Computed values

BaGaSi (P4/nmm) by vdW-DF2 → density of states within about 0.4 eV of the Fermi level 0.445 states/eV per atom
In5NAs4 (Imm2) by vdW-DF-C09 → density of states within about 0.4 eV of the Fermi level 0.065 states/eV per atom
VZnSe2 (P-4m2) by rVV10 → density of states within about 0.4 eV of the Fermi level 0.651 states/eV per atom, shear modulus (Hill average) 12.70 GPa, Young's modulus (Hill average) 31.90 GPa, elastic constant C11 40.67 GPa, elastic constant C12 9.45 GPa, elastic constant C13 17.04 GPa
Ta3TiV2Cu2 (Pmm2) by r2SCAN+D3(BJ) → density of states within about 0.4 eV of the Fermi level 0.933 states/eV per atom, spin polarisation near the Fermi level 12.46 %, largest spin moment on one atom 0.688 μB, energy of mixing from Ti2VCu and Ta2VCu in the P42/mmc structure -14.47 meV/atom
Mg4NiRh (P2/m) by DFT-LDA → density of states within about 0.4 eV of the Fermi level 0.395 states/eV per atom, energy of mixing from Mg2Rh and Mg2Ni in the I4/mmm structure 1.340 meV/atom
Zr2NbVW2 (C2/m) by BEEF-vdW → density of states within about 0.4 eV of the Fermi level 1.214 states/eV per atom, energy of mixing from ZrNbW and ZrVW in the Imma structure 5.76 meV/atom
LuScTi4Co6 (I4/mmm), at 5 GPa by GGA-PBEsol → density of states within about 0.4 eV of the Fermi level 0.941 states/eV per atom, spin polarisation near the Fermi level -0.50 %, largest spin moment on one atom 0.153 μB
fcc zinc by HSE06 hybrid DFT → density of states within about 0.4 eV of the Fermi level 0.280 states/eV per atom
ZrNbGe2O8 (Immm), at a pressure of 5 GPa by r2SCAN+SOC → density of states within about 0.4 eV of the Fermi level 0.138 states/eV per atom
CaHf2Ir2 (Fmmm) by r2SCAN+SOC → density of states within about 0.4 eV of the Fermi level 0.563 states/eV per atom
SnPb7Si4 (P1) by WC → density of states within about 0.4 eV of the Fermi level 0.393 states/eV per atom
HfNb2Mo3N6 (P312) by PBEsol+SOC → density of states within about 0.4 eV of the Fermi level 0.369 states/eV per atom